Simulation summary

With PBEsol, we obtain for HfRu2Ti in P4/mmm an average DOS within approximately ±0.2 eV of the Fermi level of 0.247 states/eV per atom, a direction-averaged ω<sub>p</sub> of 4.665 eV, an ab-plane unscreened plasma frequency of 4.646 eV, a ħω_p,c of 4.701 eV, a ρ<sub>0λ</sub> averaged over transport directions of 16.55 10⁻¹⁶ Ω m² and an ab-plane ρ × λ of 16.68 10⁻¹⁶ Ω m².
Calculations on Ca2Mg3La in P4/mmm with r²SCAN+rVV10 yield an average DOS within approximately ±0.2 eV of the Fermi level of 0.936 states/eV per atom.
Calculations on α′-CoFe (ε<sub>biax</sub> = +2.4% in the (110) plane, all other strains zero) with r²SCAN-L yield an average DOS within approximately ±0.2 eV of the Fermi level of 0.646 states/eV per atom, a mean Fermi velocity ⟨v<sub>F</sub>⟩ of 4.266 10⁵ m/s, an electron spin polarization in an energy window around E<sub>F</sub> of -54.59 %, a highest spin magnetic moment among all atomic sites of 2.916 μ_B, an E<sub>strain</sub> of 14.35 meV atom⁻¹ and an average in-plane stress (tensile positive) of 9.610 GPa. In the lab, unstrained Fe0.5Co0.5 (B2, Pm-3m) shows an ordered moment of 3 μB (for Fe, ordered alloy, approximate value, polarised neutron diffraction).
With mBEEF, we obtain for Fe<sub>2</sub>NiRe in P4/mmm, No. 123 (at p = 2.5 GPa) an average DOS within approximately ±0.2 eV of the Fermi level of 1.145 states/eV per atom, a mean Fermi velocity ⟨v<sub>F</sub>⟩ of 2.893 10⁵ m/s, an electron spin polarization in an energy window around E<sub>F</sub> of 43.93 % and a highest spin magnetic moment among all atomic sites of 1.645 μ_B.
With r2SCAN, we obtain for CTi<sub>2</sub> in P-31m, No. 162 (in the unit cell of W<sub>2</sub>C) an average DOS within approximately ±0.2 eV of the Fermi level of 1.022 states/eV per atom.
Calculations on Cu<sub>3</sub>O in P-31m, No. 162 (at p = 3 GPa) with r²SCAN+D4 yield an average DOS within approximately ±0.2 eV of the Fermi level of 0.203 states/eV per atom.
With PBEsol, we obtain for Al<sub>2</sub>Co<sub>3</sub>Ge in P4/mmm, No. 123 an average DOS within approximately ±0.2 eV of the Fermi level of 0.486 states/eV per atom, an electron spin polarization in an energy window around E<sub>F</sub> of 39.77 %, a Hill shear modulus of 86.89 GPa, a VRH-averaged elastic modulus E of 226.4 GPa, a second-order elastic constant C<sub>11</sub> of 269.7 GPa and a second-order elastic constant C<sub>12</sub> of 159.0 GPa.
With optB88-vdW, we obtain for AlSiTi in P-62m, No. 189 an average DOS within approximately ±0.2 eV of the Fermi level of 0.834 states/eV per atom.
Calculations on GaRh3 in I4/mmm with optPBE-vdW yield an average DOS within approximately ±0.2 eV of the Fermi level of 0.891 states/eV per atom and a mean Fermi velocity ⟨v<sub>F</sub>⟩ of 2.124 10⁵ m/s.
With HSE06, we obtain for La<sub>6</sub>LuO<sub>2</sub>Sc in Fm-3m, No. 225 an average DOS within approximately ±0.2 eV of the Fermi level of 0.674 states/eV per atom.
Calculations on CuGaGe in F-43m with vdW-DF3-opt2 yield an average DOS within approximately ±0.2 eV of the Fermi level of 0.347 states/eV per atom and a mean Fermi velocity ⟨v<sub>F</sub>⟩ of 11.04 10⁵ m/s.
With LDA, we obtain for Ga<sub>4</sub>N<sub>3</sub>P in P3m1, No. 156 an average DOS within approximately ±0.2 eV of the Fermi level of 0.057 states/eV per atom.
With HSE06, we obtain for SbSrTi in I4/mmm, No. 139 (+0.5% equibiaxial strain in (110)) an average DOS within approximately ±0.2 eV of the Fermi level of 0.610 states/eV per atom, an E<sub>strain</sub> of 0.466 meV atom⁻¹ and an average in-plane stress (tensile positive) of 0.509 GPa.
With PBEsol+SOC, we obtain for ZrTiAu8 in P4/m (remark: doubtful) an average DOS within approximately ±0.2 eV of the Fermi level of 0.516 states/eV per atom.
Calculations on As<sub>4</sub>BGa<sub>2</sub>In in R3m, No. 160 (ε<sub>biax</sub> = -2.4% in the (0001) plane, all other strains zero) with v2-sregTM yield an average DOS within approximately ±0.2 eV of the Fermi level of 0.030 states/eV per atom.
With r²SCAN+rVV10, we obtain for SnTe in Pnma, No. 62 (at p = 2 GPa) an average DOS within approximately ±0.2 eV of the Fermi level of 0.025 states/eV per atom.
With TPSS, we obtain for Zr3IrCuNiAl3 in P-6 an average DOS within approximately ±0.2 eV of the Fermi level of 0.347 states/eV per atom.
With HSE06, we obtain for ordered Ba<sub>0.75</sub>Sr<sub>0.25</sub> in Fm-3m, No. 225 an average DOS within approximately ±0.2 eV of the Fermi level of 1.355 states/eV per atom and a mean Fermi velocity ⟨v<sub>F</sub>⟩ of 2.718 10⁵ m/s.
Calculations on Fe<sub>2</sub>Mg<sub>2</sub>Y in I4/mmm, No. 139 with WC yield an average DOS within approximately ±0.2 eV of the Fermi level of 0.733 states/eV per atom, an electron spin polarization in an energy window around E<sub>F</sub> of -25.70 % and a highest spin magnetic moment among all atomic sites of 1.980 μ_B.
Calculations on Ir<sub>2</sub>LaP<sub>2</sub> in I4/mmm, No. 139 (at p = 6 GPa) with optB88-vdW yield an average DOS within approximately ±0.2 eV of the Fermi level of 0.570 states/eV per atom.
With r2SCAN, we obtain for IrPtRuTi in Pmmm, No. 47 an average DOS within approximately ±0.2 eV of the Fermi level of 0.735 states/eV per atom, a mean Fermi velocity ⟨v<sub>F</sub>⟩ of 4.552 10⁵ m/s, a direction-averaged ω<sub>p</sub> of 5.872 eV and a ρ<sub>0λ</sub> averaged over transport directions of 7.667 10⁻¹⁶ Ω m².
Calculations on Zr2N in I41/amd (+4.5% biaxial strain in the (001) plane) with HSEsol yield an average DOS within approximately ±0.2 eV of the Fermi level of 0.413 states/eV per atom, an E<sub>strain</sub> of 71.09 meV atom⁻¹ and an average in-plane stress (tensile positive) of 14.11 GPa.
With r2SCAN, we obtain for Hf<sub>2</sub>N<sub>2</sub>Nb in R3m, No. 160 an average DOS within approximately ±0.2 eV of the Fermi level of 0.350 states/eV per atom, a direction-averaged ω<sub>p</sub> of 2.930 eV, an ab-plane unscreened plasma frequency of 2.992 eV, a ħω_p,c of 2.800 eV, a ρ<sub>0λ</sub> averaged over transport directions of 21.32 10⁻¹⁶ Ω m² and an ab-plane ρ × λ of 20.35 10⁻¹⁶ Ω m².
Calculations on GaLu<sub>3</sub>Zn<sub>2</sub> in P4/mmm, No. 123 (in the unit cell of Y<sub>3</sub>Zn<sub>2</sub>Ga) with r²SCAN+D3(BJ)-ATM yield an average DOS within approximately ±0.2 eV of the Fermi level of 0.626 states/eV per atom.
With LDA, we obtain for MoNbPtTi in F-43m, No. 216 (in the unit cell of TiNbMoCo) an average DOS within approximately ±0.2 eV of the Fermi level of 0.896 states/eV per atom and a mean Fermi velocity ⟨v<sub>F</sub>⟩ of 3.551 10⁵ m/s.
With PBEsol, we obtain for ScAu4Al in F-43m an average DOS within approximately ±0.2 eV of the Fermi level of 0.310 states/eV per atom, a Hill shear modulus of 34.64 GPa, a VRH-averaged elastic modulus E of 95.91 GPa, a second-order elastic constant C<sub>11</sub> of 164.2 GPa, a second-order elastic constant C<sub>12</sub> of 125.5 GPa and a second-order elastic constant C<sub>44</sub> of 51.17 GPa.
With PBEsol, we obtain for AgGaSc in P-6m2, No. 187 an average DOS within approximately ±0.2 eV of the Fermi level of 0.712 states/eV per atom, a mean Fermi velocity ⟨v<sub>F</sub>⟩ of 4.306 10⁵ m/s, a Hill shear modulus of 51.11 GPa, a VRH-averaged elastic modulus E of 130.2 GPa, a second-order elastic constant C<sub>11</sub> of 198.1 GPa and a second-order elastic constant C<sub>12</sub> of 76.60 GPa.
With MS-B86bl, we obtain for V3Cu in Cmmm (at 20 GPa) an average DOS within approximately ±0.2 eV of the Fermi level of 0.816 states/eV per atom and a mean Fermi velocity ⟨v<sub>F</sub>⟩ of 3.623 10⁵ m/s.
Calculations on Ge<sub>4</sub>Si<sub>3</sub>Ta in Pm, No. 6 with LAK yield an average DOS within approximately ±0.2 eV of the Fermi level of 0.510 states/eV per atom.
With r2SCAN, we obtain for NbZn<sub>2</sub> in P6/mmm, No. 191 an average DOS within approximately ±0.2 eV of the Fermi level of 0.321 states/eV per atom, a mean Fermi velocity ⟨v<sub>F</sub>⟩ of 4.281 10⁵ m/s, a direction-averaged ω<sub>p</sub> of 3.372 eV, an ab-plane unscreened plasma frequency of 2.017 eV, a ħω_p,c of 5.096 eV and a ρ<sub>0λ</sub> averaged over transport directions of 21.11 10⁻¹⁶ Ω m².
With vdW-DF-cx, we obtain for MgRh<sub>5</sub> in R32, No. 155 an average DOS within approximately ±0.2 eV of the Fermi level of 1.439 states/eV per atom.
Calculations on CaGe in Cmcm, No. 63 (+1.5% equibiaxial strain in (001)) with HSE06 yield an average DOS within approximately ±0.2 eV of the Fermi level of 0.319 states/eV per atom, an E<sub>strain</sub> of 3.826 meV atom⁻¹ and an average in-plane stress (tensile positive) of 1.460 GPa.